## clean Ge(100)-p(2×2) surface with asymmetric dimers, surface Ge atom (bonded to H and 3 Ge; 0.5 Å below the adsorbate-free surface's top heavy atom) beside reacted AsH3 (split into AsH2 (on Ge) and H (on Ge)), adsorbed at an areal density of 0.78/nm²
r2SCAN on r2SCAN+rVV10 geometries results
remark: other products may be lower
Bader charge of Ge (ground state): 0.30 e
Bader charge of Ge (with the core hole, counting its charge): -0.01 e